First-principles data

[rigid-ion Morse (force field)] orthorhombic zirconium titanate (Cmmm, #65), +0.75% [001] uniaxial strain: wavenumber of the lowest-lying optical phonon at the Brillouin zone centre (negative if imaginary) = 179.9 cm^-1